Computed values

We ran r²SCAN, with a core hole on orthorhombic bismuth(III) selenide (element: Bi) and found that its average Bi 4f7/2 binding energy (core-hole method) is 157.31 eV and its site-to-site spread in Bi 4f7/2 binding energy (max − min) is 0.02 eV.